Calculated properties

Q: What does DFT-HSE06 give for Ti$_2$Ag$_4$Ni$_2$B (space group I4/mmm)?
A: The theoretical band gap is 0.00 eV.

Task: estimate the SevenNet-l3i5 (machine-learned potential) result for YAgSe$_2$ (space group C2/m) (+0.5% biaxial strain in the (010) plane).
Answer: volume 26.5 Å³/atom

Task: estimate the MS0 result for IrPS (space group P2$_1$3) (+3.6% uniaxial strain along [001], other dimensions held).
Answer: theoretical band gap 2.44 eV

Q: What does DFT-r2SCAN give for Li$_2$LuO$_6$Cl (space group R$\bar{3}$) (at 8 GPa)?
A: The lowest optical phonon at the zone centre (negative if imaginary) is 152.9 cm⁻¹, the mean electronic relative permittivity is 3.854, the long-wavelength refractive index (mean over directions) is 1.963 and the birefringence (extraordinary less ordinary index) is 0.066.